Simulation summary

Task: estimate the r2SCAN result for a two-dimensional structure of PbZn₃Si₂Cl₁₈ (remark: doubtful: the cell and its end members may not have kept one structure).
Answer: mixing energy relative to isostructural ZnPbCl₆ and ZnSiCl₆ sheets 1.218 meV per atom

Task: estimate the PBEsol result for C replacing N (C_N) (site 3 of 4) in monoclinic ordered Al₀.₅In₀.₅N (Cm) (1 in 16).
Answer: substitution energy E_sub 3.74 eV

Task: estimate the PBE0@PBE result for the (100) surface plane of matlockite-type YOCl (5.9 Å film).
Answer: conduction band minimum below the vacuum level 2.45 eV

Q: What does vdW-DF give for OsRuB4 (Pmm2) (remark: doubtful: it includes the strain energy of another functional's geometry)?
A: The formation energy from the elements is -0.20 eV/atom.

Task: estimate the WC result for the (101̄0) surface plane of hexagonal TaCsTe₃ (P6₃/mmc) (6.9 Å film) (remark: doubtful: it includes the strain energy of another functional's geometry).
Answer: surface formation energy 0.14 J m⁻²

Task: estimate the PBEsol result for the (001) surface plane of C49 TiSi₂ (8.9 Å film).
Answer: surface formation energy 1.85 J m⁻²

Task: estimate the HSE06@PBE result for the (112̄0) surface plane of rhombohedral ordered In₀.₅Al₀.₅Sb (R3m) (9.1 Å film).
Answer: conduction band minimum below the vacuum level 3.65 eV

Task: estimate the SCAN result for orthorhombic B₄Al₄P₆SbAs (Imm2) (remark: doubtful: the gap is so narrow that the bands may be inverted).
Answer: harmonic average of the effective mass of holes over crystal directions 0.291 m0

Task: estimate the PBE0@PBE result for a two-dimensional structure of monoclinic ordered MoS₀.₅Se₁.₅ (C2/m) (2 layers).
Answer: conduction band minimum below the vacuum level 3.17 eV

Q: What does PBE give for a neutral Mg-site vacancy (V_Mg) in C15 Cu₂Mg (24-atom cell, Mg-rich)?
A: The defect formation enthalpy ΔHf is 1.51 eV.

Q: What does PBE give for the (010) surface plane of monoclinic In₆P₅As (Cm) (12.5 Å film) (remark: doubtful: it includes the strain energy of another functional's geometry)?
A: The surface formation energy is 0.59 J m⁻².

Q: What does LDA give for a two-dimensional structure of monoclinic Ga₃Te₂Se (Cm) (2 layers)?
A: The conduction band minimum below the vacuum level is 3.83 eV.

Task: estimate the PBE result for Se replacing As (Se_As) (1-fold site) in tetragonal Hg₄RbAs₃ (P4/mmm) (16.7% Se).
Answer: cell parameter a 5.287 angstrom, c-axis lattice parameter 8.342 angstrom, mean dopant–nearest-neighbour distance 2.433 angstrom and volume change per atom 5.292 %

Q: What does PBEsol give for tetragonal AlGaNiPd (P4mm)?
A: The calculated band gap Eg is 0.00 eV.

Task: estimate the PBE result for orthorhombic ordered Hf₀.₅ZrTi₀.₅N (Amm2).
Answer: density of states within about 0.4 eV of the Fermi energy 0.514 states/eV per atom

Q: What does SevenNet-l3i5 (machine-learned potential) give for orthorhombic PtTiSi₂ (Pmn2₁)?
A: The atomic volume is 14.8 Å3/atom.